trigonal Ti₆NO₂ (P3̄1m, trigonal), (112̄0) facet, 5.1-Å-thick slab | r2SCAN+D3(BJ) | N(E) within ~0.2 eV of EF 1.232 states/eV per atom
hexagonal Co₂AgAl (P6̄m2, hexagonal), (112̄0) facet, 4.0-Å-thick slab | DFT-PBEsol | N(E) within ~0.2 eV of EF 1.103 states/eV per atom | largest on-site spin moment 1.547 μB
tetragonal ScPt₂Zn (P4/mmm, tetragonal) | DFT (LDA) | N(E) within ~0.2 eV of EF 0.275 states/eV per atom | average band velocity magnitude at EF 7.665 10⁵ m/s
tetragonal Y₅CuIn₄ (P4/mmm, tetragonal), (110) facet, 4.9-Å-thick slab | DFT-PBEsol | N(E) within ~0.2 eV of EF 0.936 states/eV per atom
Ta₅Ga₃, (100)-cut slab, approx. thickness 10 Å, Al instead of the outermost Ga | DFT-r2SCAN | N(E) within ~0.2 eV of EF 0.763 states/eV per atom
tetragonal LaTaGe (P4/nmm, tetragonal), (100) facet, 8.1-Å-thick slab | r2SCAN+SOC | N(E) within ~0.2 eV of EF 0.715 states/eV per atom
Co2Ni3Al2 (C2/m), (110) surface, 9.8 Å film | DFT-PBEsol | N(E) within ~0.2 eV of EF 0.989 states/eV per atom | spin polarization ratio near the Fermi energy -43.61 % | largest on-site spin moment 1.375 μB
monoclinic ordered InAs₀.₄Sb₀.₆ (C2/m, monoclinic), (110) facet, 7.8-Å-thick slab | DFT-PBEsol (remark: doubtful: the cells may differ in a second way, such as a distortion that only some of them made, so their differences needn't come from the stated change) | N(E) within ~0.2 eV of EF 0.204 states/eV per atom
tetragonal Rh₃Si (I4/mcm, tetragonal), (101) facet, 4.3-Å-thick slab | r2SCAN+SOC | N(E) within ~0.2 eV of EF 1.262 states/eV per atom
orthorhombic TaNb₂Mo₂Si₁₀ (Fmmm, orthorhombic), (010) facet, 8.0-Å-thick slab | optB88-vdW | N(E) within ~0.2 eV of EF 0.426 states/eV per atom
trigonal ordered Ba₀.₅Sr₀.₅PtGa (P3̄m1, trigonal), (112̄0) facet, 4.4-Å-thick slab | r2SCAN+SOC (remark: doubtful) | N(E) within ~0.2 eV of EF 0.416 states/eV per atom
hexagonal Ba₂Ag₃In₆ (P6̄2m, hexagonal), (101̄0) facet, 14.9-Å-thick slab | DFT-HSE06 | N(E) within ~0.2 eV of EF 0.303 states/eV per atom
CaMgIn (Pnma), (001) surface, 8.7 Å film | AM05 | N(E) within ~0.2 eV of EF 0.882 states/eV per atom
TaW5Mo (Fmm2) | DFT-PBEsol | N(E) within ~0.2 eV of EF 0.413 states/eV per atom | Hill shear modulus 133.4 GPa | Young's modulus E in the Hill approximation 348.6 GPa | Poisson's ratio (Voigt–Reuss–Hill average) 0.306 | longitudinal acoustic velocity (polycrystalline average) 5.167 km s⁻¹ | transverse elastic wave velocity in the polycrystal 2.731 km s⁻¹
tetragonal SrScSn (P4/nmm, tetragonal), (100) facet, 7.2-Å-thick slab | DFT (LDA) | N(E) within ~0.2 eV of EF 1.518 states/eV per atom
orthorhombic Ta₁₁Nb (Cmmm, orthorhombic), (010) facet, 7.0-Å-thick slab | optPBE-vdW | N(E) within ~0.2 eV of EF 1.379 states/eV per atom
cubic MgRuNiAl (F4̄3m, cubic), (110) facet, 16.8-Å-thick slab | optB88-vdW (remark: doubtful) | N(E) within ~0.2 eV of EF 0.590 states/eV per atom
trigonal Ti₂NbAl₃ (P3̄m1, trigonal), (101̄0) facet, 7.8-Å-thick slab | v2-sregTM | N(E) within ~0.2 eV of EF 0.870 states/eV per atom
orthorhombic LaRu₂B₂ (Fddd, orthorhombic), (010) facet, 6.8-Å-thick slab | DFT-r2SCAN | N(E) within ~0.2 eV of EF 0.707 states/eV per atom
La5SiTe4 (I4/m), (001) surface, 12.7 Å film | DFT-PBEsol | N(E) within ~0.2 eV of EF 0.528 states/eV per atom
cubic CrRuIrGa (F4̄3m, cubic) | DFT-HSE06 (remark: not the ground state) | N(E) within ~0.2 eV of EF 0.108 states/eV per atom | spin polarization ratio near the Fermi energy 63.71 % | largest on-site spin moment 2.513 μB
tetragonal In₂GaTe₂Se (I4mm, tetragonal), (100) facet, 8.4-Å-thick slab | DFT (LDA) | N(E) within ~0.2 eV of EF 0.381 states/eV per atom
Ba₂PtAuAl₄, (010)-cut slab, about 8 Å thick, orientation given in the ordered crystal's axes, with tin in place of the outermost aluminum | GAM (remark: doubtful) | N(E) within ~0.2 eV of EF 0.456 states/eV per atom
cubic BaAgSi (P2₁3, cubic), (001) facet, 13.6-Å-thick slab | DFT-r2SCAN | N(E) within ~0.2 eV of EF 0.541 states/eV per atom
RuCuO₄, (010)-cut slab, t_film ≈ 9 Å, surface ∥ parent {100}_tet, Se replacing the outermost O | DFT (LDA) | N(E) within ~0.2 eV of EF 0.550 states/eV per atom
cubic HfIrCoAl (F4̄3m, cubic), (110) facet, 6.5-Å-thick slab | vdW-DF-cx | N(E) within ~0.2 eV of EF 0.654 states/eV per atom | largest on-site spin moment 0.002 μB
Zr₂TaFe, (110)-cut slab, approx. thickness 9 Å, Ru instead of the outermost Fe | BLYP | N(E) within ~0.2 eV of EF 0.882 states/eV per atom
Sc2IrPt (P4/mmm), (110) surface, 4.5 Å film | HISS (remark: doubtful) | N(E) within ~0.2 eV of EF 0.579 states/eV per atom
monoclinic V₂GeO₆ (C2/m, monoclinic), (100) facet, 6.9-Å-thick slab | DFT-PBEsol | N(E) within ~0.2 eV of EF 0.485 states/eV per atom | spin polarization ratio near the Fermi energy 99.88 % | largest on-site spin moment 0.821 μB
orthorhombic Nb₁₁Mo (Cmmm, orthorhombic), (010) facet, 6.9-Å-thick slab | HSE03 | N(E) within ~0.2 eV of EF 1.090 states/eV per atom
orthorhombic CsK₂Au₂ (Cmc2₁, orthorhombic), (100) facet, 7.7-Å-thick slab | HSE12s | N(E) within ~0.2 eV of EF 0.539 states/eV per atom
rhombohedral PtAgCu₂ (R3̄m, rhombohedral) | BEEF-vdW | N(E) within ~0.2 eV of EF 0.340 states/eV per atom